* MeOH adsorbed on bare tetragonal W2N(001), of the β-Mo2N type, coverage 0.68 per nm², intact: vdW-DF2 (remark: the same calculation in r2SCAN+rVV10 missed its lab check; the surface is metastable, as it has a lower form) adsorption energy (negative if bound) -0.99 eV